Calculated properties

Calculations on a Ga atom (bonded to 4 O; 3.61 Å from the defect) at an O vacancy (charge +2; the missing O was bonded to 2 In and 2 Zn; nearest metals In at 2.0 Å, Zn at 2.5 Å, In at 2.6 Å, Zn at 3.1 Å and Zn at 3.3 Å) in amorphous InGaZnO₄ with a low mass density of 5.53 g cm⁻³ with HSE06 on r2SCAN geometries (remark: such values missed their lab check; a learned potential made the glass; includes a lasting rearrangement of the glass; the sign means little, as η is near 1) yield a nuclear quadrupole coupling constant C_Q of ⁷¹Ga of 14.6 MHz.